| Crystal | Space group | Case | Method | Transverse strain (along [010], at 12% compressive strain) [%] |
|---|---|---|---|---|
| cubic cobalt disilicide | Fm-3m, no. 225 | fluorite structure, uniaxial compression along [100], other stress components relaxed | r²SCAN | 4.7 |